First-principles data

| Crystal | Symmetry | Theory | Remark | Result |
|---|---|---|---|---|
| tetragonal CaNa4Te2Cl2 | I4/mmm | SevenNet-l3i5 (machine-learned potential) | without LO-TO splitting | maximum zone-center phonon frequency (no LO-TO splitting) 281 cm^-1 |
| orthorhombic RuNb | Cmmm | PBE | doubtful: it includes the strain energy of another functional's geometry | energy relative to the P4/mmm phase 115.7 meV/atom |
| cubic perovskite AgMgF3 | Pm-3m | LAK | - | cell volume per atom 12.0 Å³ per atom |
| trigonal GaYScN3 | P3m1 | PBE | - | mh* (harmonic average over directions) 0.620 mₑ |